DFT results

Calculations on RuCoAl [Cmcm] with PET-OMat-S (machine-learned potential) yield a volume of 13.0 Å³ per atom.